{"compound": "Hg6 S4 Se1 Te1", "space_group": "P3m1", "system": "ε_[112̄0] = -1%, uniaxial", "method": "PET-OMat-S (machine-learned potential)", "volume [Å³/atom]": 29}
{"compound": "Mg1 Se2 Te2 Zn3", "space_group": "Pmm2", "method": "TASK", "electron effective mass [m_e]": 0.19}